Simulation summary

Calculations on the YS2(010) surface (C2/m, #12) (8.5 Å film) with HISS+SOC yield an ionisation energy of 5.92 eV.
Calculations on the (001) surface of CoPSe (Pbca) (11.1 Å film) with HSE12 yield an ionisation energy of 5.51 eV.
With HSE06 hybrid DFT, we obtain for the (100) surface of Cs2IrCl4Br2 (I4/mmm) (14.8 Å film) (remark: doubtful: the cells may be in different spin or electronic states, so their differences needn't come from the stated change) an ionisation energy of 7.07 eV.
With r2SCAN meta-GGA, we obtain for the Rb2CdF2Cl2(100) surface (I4/mmm, #139) (9.1 Å film) an ionisation energy of 6.40 eV.
With DFT (PBEsol), we obtain for the ZnWN2(11-20) surface (P63/mmc, #194) (5.8 Å film) an ionisation energy of 3.95 eV.
Calculations on the (100) surface of SnGe3 (C2) (10.4 Å film, hydrogen-capped) with r2SCAN meta-GGA yield an ionisation energy of 4.51 eV.
With HSE06 hybrid DFT, we obtain for the (10-10) surface of In6N3PAs2 (P31m) (11.5 Å film) an ionisation energy of 4.98 eV.
With mTASK, we obtain for the NaBeP(11-20) surface (P-6m2, #187) (14.6 Å film) an ionisation energy of 4.06 eV.
Calculations on the Ga3AlN2As2(010) surface (Cm, #8) (8.9 Å film) with r2SCAN+SOC yield an ionisation energy of 4.83 eV.
Calculations on the In5P2As3(100) surface (C2, #5) (9.5 Å film) with HISS yield an ionisation energy of 5.00 eV.
With HSE06 hybrid DFT, we obtain for the Cs2CuAuBr6(100) surface (I4/mmm, #139) (11.3 Å film) an ionisation energy of 6.45 eV.
With DFT (PBEsol), we obtain for the (001) surface of Rb2PdH2 (I4/mmm) (6.3 Å film) an ionisation energy of 1.95 eV.
Calculations on the NaO2Br(010) surface (P21/c, #14) (5.7 Å film) with HSE06 hybrid DFT yield an ionisation energy of 5.36 eV.
With HSE06 hybrid DFT, we obtain for the Cd3Zn2Se2Te3(100) surface (Imm2, #44) (8.7 Å film) an ionisation energy of 5.76 eV.
With HSE06 hybrid DFT, we obtain for the monoclinic InNbO4(010) surface (11.6 Å film) an ionisation energy of 8.02 eV.
With DFT-LDA, we obtain for the (100) surface of AgZnPO4 (I-4) (5.1 Å film) an ionisation energy of 7.08 eV.
Calculations on the (11-20) surface of BaCuBi (P-6m2) (4.6 Å film) with HSE06 hybrid DFT yield an ionisation energy of 3.26 eV.
With r2SCAN+D3(BJ)-ATM, we obtain for the thortveitite-type Sc2Ge2O7(110) surface (15.4 Å film) an ionisation energy of 7.61 eV.
Calculations on the KIO2F2(100) surface (Pca21, #29) (12.4 Å film) with DFT (PBEsol) yield an ionisation energy of 6.29 eV.
With vdW-DF3-opt1, we obtain for a (11-20)-oriented slab of In4NP3 (about 10 Å thick) an ionisation energy of 5.32 eV.
With r2SCAN meta-GGA, we obtain for the (11-20) surface of Al2PAs (P-6m2) (9.1 Å film) an ionisation energy of 5.31 eV.
With r2SCAN meta-GGA, we obtain for the RbAuSeS2(110) surface (C2/c, #15) (10.9 Å film) an ionisation energy of 5.39 eV.
With HSE06 hybrid DFT, we obtain for the In2ZrF6(010) surface (C2/m, #12) (11.6 Å film) an ionisation energy of 6.96 eV.
With HSE06 hybrid DFT, we obtain for a (110) film of Cd2ZnSe3 (about 8 Å thick ({21-30} on the underlying hexagonal axes), with S for the outermost Se) an ionisation energy of 6.49 eV.
With vdW-DF3-opt2, we obtain for a (100)-oriented slab of Ba2MgAsSb (about 10 Å thick (on the ordered crystal's own axes), with Ca for the outermost Ba) an ionisation energy of 3.97 eV.
With HISS, we obtain for the WN2(10-11) surface (P6422, #181) (15.8 Å film) an ionisation energy of 5.99 eV.
Calculations on the LaTaN2O(010) surface (Pmc21, #26) (11.3 Å film) with HISS yield an ionisation energy of 5.95 eV.
Calculations on the Mg2SSe(110) surface (I-42d, #122) (8.2 Å film) with r2SCAN meta-GGA yield an ionisation energy of 6.48 eV.
With DFT (PBEsol), we obtain for the ScIn2N3(010) surface (Immm, #71) (4.6 Å film) an ionisation energy of 4.28 eV.
Calculations on a two-dimensional crystal of GeO (Imm2, #44) (2 layers) with HSE06 hybrid DFT yield an ionisation energy of 6.28 eV.
Calculations on a (100)-oriented slab of CdHgS2 (about 10 Å thick ({110} on the underlying cubic axes)) with sX-LDA yield an ionisation energy of 6.38 eV.
With HISS+SOC, we obtain for the layered perovskite Sr2RuO4(100) surface (I4/mmm, #139) (3.8 Å film) an ionisation energy of 4.18 eV.